compound & symmetry & case & functional & remark & result \\
\hline
InNbO4 & No. 13 & - & TASK & - & calculated smallest direct gap 4.385 eV \\
Cd7Sn & No. 225 & - & MACE-MPA-0 (machine-learned potential) & without LO-TO splitting & top optical phonon 118 cm-1 \\
CsAuF4 & Immm & - & WC & - & volume 18.4 Å³/atom \\
Cd3Te4Zn & No. 38 & - & GGA-PBEsol & without LO-TO splitting & top optical phonon 165 cm-1 \\
F6GaSb & No. 148 & - & WC & - & lowest optical phonon at the zone centre (negative if imaginary) 115.4 cm⁻¹ \\
CuAu2Zn & P4/mmm & - & GGA-PBEsol & - & elastic constant C33 163.9 GPa; elastic constant C44 63.89 GPa; Drude plasma energy (mean over directions) 8.182 eV; Drude plasma energy (in the basal plane) 8.417 eV; Drude plasma energy (along c) 7.691 eV; resistivity times mean free path, ρλ (mean over directions) 8.332 10⁻¹⁶ Ω m² \\
Ba2SeH2 & I4/mmm & -1% biaxial strain in the (100) plane & HISS & - & lowest optical phonon at the zone centre (negative if imaginary) 75.27 cm⁻¹ \\
VZn5 & Cmmm & - & HSE06 & - & density of states within about 0.2 eV of the Fermi level 0.293 states/eV per atom; shear modulus (Hill average) 56.84 GPa; Young's modulus (Hill average) 143.7 GPa; Poisson's ratio (Hill average) 0.264; longitudinal speed of sound in a polycrystal 4.912 km/s; transverse speed of sound in a polycrystal 2.782 km/s \\